DFT results

| Compound | Symmetry | System | Theory | Remark | Result |
|---|---|---|---|---|---|
| tetragonal CCrNTi | P4/mmm | -3% [100] uniaxial strain | DFT-LDA | not the ground state; doubtful | net spin moment 0.29 μB per atom |
| rhombohedral In3Pt2Zn | R3m | - | PET-OMat-S (machine-learned potential) | - | GH 15.00 GPa; Young's modulus E in the Hill approximation 42.60 GPa; stiffness matrix element C11 111.8 GPa; stiffness matrix element C12 78.11 GPa; stiffness matrix element C13 75.67 GPa; stiffness matrix element C33 112.1 GPa |